When LuNi4B [P6/mmm] (single-crystalline, specularity parameter p = 0, average over crystal orientations) is calculated with PBEsol + a Boltzmann size-effect model (remark: not checked against measurements; its bulk resistivity comes from a calculation that missed its lab check), the thin-film resistivity at 295 K (5 nm thick) is 39.3 μΩ cm, the thin-film resistivity at 295 K (10 nm thick) is 30.2 μΩ cm, the thin-film resistivity at 295 K (20 nm thick) is 25.3 μΩ cm and the thin-film resistivity at 295 K (50 nm thick) is 22.4 μΩ cm.
When MgAu2Ga [P63/mmc] (single-crystalline, specularity parameter p = 0, average over crystal orientations) is calculated with r2SCAN + spin-orbit coupling + a Boltzmann size-effect model (remark: not checked against measurements; its bulk resistivity comes from a calculation that missed its lab check), the thin-film resistivity at 295 K (5 nm thick) is 28.5 μΩ cm, the thin-film resistivity at 295 K (10 nm thick) is 20.6 μΩ cm, the thin-film resistivity at 295 K (20 nm thick) is 16.2 μΩ cm and the thin-film resistivity at 295 K (50 nm thick) is 13.5 μΩ cm.